First-principles data

compound	symmetry	case	functional	result
BiTi$_{2}$Sb$_{3}$	No. 42	-0.5% biaxial strain in the (001) plane	PET-OMAD-S (machine-learned potential)	energy relative to the unstrained cell 0.709 meV/atom; mean in-plane stress, positive in tension -1.018 GPa
Sr4MgZnSb4	Cm	-0.75% biaxial strain in the (001) plane	PET-OMAD-S (machine-learned potential)	energy relative to the unstrained cell 0.750 meV/atom; mean in-plane stress, positive in tension -0.506 GPa
In$_{2}$PdMg$_{5}$	No. 139	+1% biaxial strain in the (001) plane, other dimensions held	GGA-PBEsol	energy relative to the unstrained cell 1.563 meV/atom; mean in-plane stress, positive in tension 1.278 GPa
GeAsSe	No. 52	+0.75% biaxial strain in the (001) plane	PET-MAD-S 1.6+D3(BJ) (machine-learned potential)	energy relative to the unstrained cell 0.791 meV/atom; mean in-plane stress, positive in tension 0.652 GPa
PbSi6CGe6	Cm	-1% biaxial strain in the (001) plane	PET-OMAD-S (machine-learned potential)	energy relative to the unstrained cell 1.938 meV/atom; mean in-plane stress, positive in tension -1.541 GPa
SnPb$_{7}$Se$_{8}$	No. 225	+0.5% biaxial strain in the (001) plane	PET-MAD-S 1.6 (machine-learned potential)	energy relative to the unstrained cell 0.593 meV/atom; mean in-plane stress, positive in tension 0.617 GPa
In$_{3}$Ru	No. 136	-0.75% biaxial strain in the (110) plane	r²SCAN	energy relative to the unstrained cell 1.512 meV/atom; mean in-plane stress, positive in tension -1.362 GPa
SrSn3Ti4O12	Amm2	-1.5% uniaxial strain along [010], other dimensions held	GGA-PBEsol	energy relative to the unstrained cell 2.159 meV/atom; uniaxial stress, positive in tension -3.152 GPa
Ga$_{7}$As$_{6}$Sb	No. 160	+2% biaxial strain in the (0001) plane	GGA-PBEsol	energy relative to the unstrained cell 7.942 meV/atom; mean in-plane stress, positive in tension 2.717 GPa
PtSnTi$_{2}$S$_{8}$	No. 156	-2.4% biaxial strain in the (0001) plane	r²SCAN+rVV10	energy relative to the unstrained cell 14.75 meV/atom; mean in-plane stress, positive in tension -4.857 GPa
NiRu$_{5}$W$_{2}$	No. 38	+2% biaxial strain in the (001) plane	GGA-PBEsol	energy relative to the unstrained cell 20.16 meV/atom; mean in-plane stress, positive in tension 11.48 GPa
ordered Sn$_{0.5}$Si$_{3.5}$C	No. 8	+0.8% biaxial strain in the (001) plane	MACE-MPA-0 (machine-learned potential)	energy relative to the unstrained cell 0.887 meV/atom; mean in-plane stress, positive in tension 1.025 GPa